{"formula": "m-zirconia", "case": "La_Zr–V_O, charge -2, spin 1/2, on the O site with 3 Zr at a mean 2.09 Å, about C1 symmetry, nucleus: Zr with 6 O at 2.05 to 2.35 Å, 3.31 Å from the atom with the most spin", "xc": "DD-PBE0 on HSE06 geometries", "spin density integrated over the atom's Voronoi cell [electrons]": -0.020}
{"formula": "gaseous Co(MeCp)(C4H6)", "case": "name: (butadiene)(methylcyclopentadienyl)cobalt", "xc": "ωB97X-D3(BJ)", "zero-point energy correction [eV]": 5.523}
{"formula": "wurtzite GaN", "sg": "P63mc", "case": "Ca on Ga's site next to In on Ga's site, charge 0, spin 1/2, about C1 symmetry, nucleus: Ga with 4 N at 1.93 to 1.95 Å, 4.66 Å from the atom with the most spin", "xc": "hybrid DFT (HSE06)", "remark": "the isotropic part lacks core polarization", "isotropic hyperfine parameter a(⁶⁹Ga) [MHz]": -8.42, "anisotropic part (A∥ − a_iso)/2 of the ⁶⁹Ga hyperfine interaction [MHz]": 3.13}
{"formula": "reaction Cu(CH3CH(CH2)CH3)* → Cu(CH3C(CH2)CH3)* + H* on Al/Cu-terminated θ-CuAl2(101)", "xc": "rev-vdW-DF2", "TS C···H distance (bond cleavage) [Å]": 1.75, "imaginary frequency of the transition state (magnitude, rigid slab) [cm-1]": 581, "net Bader charge of the adsorbate at the transition state [e]": -1.50, "ΔE_ZPE‡ for the forward reaction [eV]": -0.15}
{"formula": "H_i in the interface region of HfO2 on In-terminated InAs(001)", "case": "7.1 Å into the InAs from interface 2, the lower cation-terminated (001) face of InAs against HfO2, bonded to 1 As at charge +1, bonded to 1 In at charge -1", "xc": "TASK", "remark": "one site in one model; shallow levels aren't counted; its depth differs with its charge", "charge state with the lowest formation energy at every Fermi level in the InAs gap [e]": 1}
{"formula": "amorphous Hf2Si2O5N2", "case": "reaction Si-N + HBr → Si-Br + H-N of one molecule with one Si-N bond, mean over 3 typical bonds", "xc": "PBE0-D3(BJ) on r²SCAN+rVV10 geometries", "remark": "the same calculation in r2SCAN+rVV10 missed its lab check on reaction energies; a learned potential made the glass; the search is unsure in glasses with a metal; many such bonds gave no path; at some sites the attacked bond doesn't fully break", "reaction energy relative to the gas-phase molecule and the pristine glass (negative = exothermic) [eV]": 0.29}
{"formula": "zinc blende boron nitride", "case": "C_N–C_N, charge -1, spin 1/2, about C2v symmetry, nucleus: N with 4 B at 1.55 to 1.58 Å, 2.56 Å from the atom with the most spin, mean of 4 alike", "xc": "PBEsol on HSE06 geometries", "isotropic hyperfine parameter A_iso of ¹⁴N [MHz]": 1.45, "axial part b of the ¹⁴N hyperfine interaction (A∥ = a_iso + 2b) [MHz]": 0.83, "¹⁴N nuclear quadrupole coupling constant [MHz]": -0.21, "spin density integrated over the atom's Voronoi cell [electrons]": 0.013}
{"formula": "subsurface H interstitial at the Al-terminated NiAl(100) surface", "case": "adsorbate density 10.6 H nm⁻² (7/cell), lowest-energy subsurface position of the weakest-bound atom for depths down to 2.15 Å, remaining adsorbates on the surface", "xc": "rev-vdW-DF2", "wavenumber ν̃ of the lowest of three localised hydrogen vibrations in a static lattice [cm-1]": 1003, "middle of the three vibrational frequencies of H (host atoms fixed) [cm-1]": 1149, "H vib. freq. (fixed host, max. of 3 modes) [cm-1]": 1305}
{"formula": "H/Ge(100)-(2×1) with H-Ge-Ge-H dimers", "case": "etch step (*Ge)2GeH2 → the surface without it + GeH2(g) (GeH2 leaving; once the site has reacted with 1 H2), cell area 1.28 nm²", "xc": "HSE06-D3(BJ)//r²SCAN+rVV10 with a ωB97M-V cluster correction", "remark": "r2SCAN+rVV10 missed its lab check on barriers; a lower path may exist; no saddle was found", "activation energy [eV]": 4.14}
{"formula": "transition structure of aqueous Zr-O bond scission by water in the Zr(OH)3-OZr(OH)3 cluster representing ZrO2", "case": "4 further explicit waters, in pure water, hydrolysis; at this point: Zr-O breaks", "xc": "ωB97M-V/SMD//B3LYP-D4", "WBI of the Zr–O bond to the leaving group": 0.10, "IAO atomic charge at the Zr centre [e]": 1.77, "q_IAO(leaving O) [e]": -0.71}
{"formula": "a-HfO2 (6.7 OH/nm²)", "case": "F atom (bonded to Si, and to Hf of the surface) of intact adsorbed SiF2, adsorbed at a surface density of 0.84 × 10¹⁴ per cm²", "xc": "HSE06 ΔSCF on r²SCAN+rVV10 geometries", "remark": "not checked against measurements; one small patch, and a learned potential made the glass", "F 1s binding energy shift relative to F bonded to Si in gas-phase SiF2 [eV]": -2.83}
{"formula": "zinc-blende InP", "sg": "F-43m", "case": "interstitial C, charge +2, no free-carrier scattering, 1e20 defects/cm³", "xc": "HSE06 (partly with r²SCAN force constants) + T-matrix and Boltzmann transport", "remark": "the same calculation in r2SCAN missed its lab check on dopants that give free carriers; the defect's scattering is probably a little low; from a small supercell, whose images affect the defect strongly", "drop in κ_lat at T = 300 K [%]": 76, "excess thermal resistivity at 300 K [m K/kW]": 45}
{"formula": "Ir_Ta in a-Ta4N5", "case": "arithmetic mean over sites", "xc": "PBEsol on r²SCAN geometries", "remark": "not checked against measurements; a learned potential made the glass; some hops differ from the host atom's; only 2 sites gave a value; sites were chosen for an easy hop of the host's atom", "dopant–vacancy pair binding energy, adjacent Ta vacancy, positive if attractive [eV]": -0.67}
{"formula": "solid MoSn(tBu)2(C5H5)(Me)(CO)3", "case": "crystal of discrete molecules packed in C2/c, 4 f.u. in the primitive cell", "xc": "r²SCAN+rVV10//rev-vdW-DF2", "remark": "the same calculation in rev-vdW-DF2 missed its lab check on differences between like compounds", "static energy of sublimation ΔE_sub, phonons and molecular vibrations excluded [kJ mol⁻¹]": 129.9, "approximate solid-to-gas enthalpy change at 298 K (static energy change − 2RT) [kJ mol⁻¹]": 124.9}
{"formula": "CH3CH2OH* dissociation to CH3CH2O* + H* on C2H5/Ru(0001) with 4.9 C2H5 species/nm²", "case": "supercell area of 1.02 nm²", "xc": "rev-vdW-DF2", "remark": "not checked against measurements; the layer has a lower arrangement that the search missed; the search may have missed a lower arrangement of the layer", "reaction energy for separately adsorbed reactants and products [eV]": -0.48}
{"formula": "amorphous oxide with a metal composition of In:Ga:Zn = 2:1:3", "case": "O atom (neighbours Zn at 1.94 Å (which has 5 O), Zn at 1.94 Å (4 O), In at 2.15 Å (6 O), In at 2.28 Å (5 O)), melt-quench model no. 4, without defects", "xc": "r²SCAN ΔSCF", "remark": "not checked against measurements; a learned potential made the glass", "EB(O 1s) − ⟨EB(O 1s, defect-free film)⟩ [eV]": 0.00}